First-principles data

Compound & Case & Theory & Remark & ΔG$_{RC}$ relative to isolated reactants (T = 25 °C) [kJ/mol] & Gibbs free energy of the first transition state (Si-F bond formation and H transfer) relative to the separated reactants at 25 °C [kJ/mol] & Gibbs free energy at 25 °C of adduct intermediate Int1 referenced to the infinitely separated reactants [kJ/mol] & Second-intermediate free energy referenced to the free reactants (adduct, 25 °C) [kJ/mol] & Gibbs free energy of TS3 (Si–F bond formation with H transfer) relative to the separated reactants at 25 °C [kJ/mol] & ΔG(INT3, adduct) vs. separated reactants at 25 °C [kJ/mol] \\
\hline
attack of HF$_{2}$⁻ on SiF$_{3}$-OGa(OH)$_{2}$(H$_{2}$O) (a cluster representing gallium silicate) that breaks the Si–O bond in water & 3 further explicit waters, etchant at 1 mol/L, associative path & LC-ωPBE-D3(BJ)/SMD//B3LYP-D4 & this method missed its lab check; includes the metal's uptake of water; the metal may hold too few waters; forms with a further bridge, which can be much lower, were left out & -8.1 & 9.3 & -28.3 & -24.8 & -4.6 & -57.1 \\